Calculated properties

| crystal | symmetry | theory | calculated energy band gap [eV] |
|---|---|---|---|
| AgMgVO4 | No. 62 | HSE06 hybrid DFT | 3.82 |
| K2CaHgCl6 | No. 146 | HSE06 hybrid DFT | 4.20 |
| In2SiTe6 | No. 15 | HSE06 hybrid DFT | 1.23 |
| C13H11BrO2 | No. 4 | HSE06 hybrid DFT | 2.85 |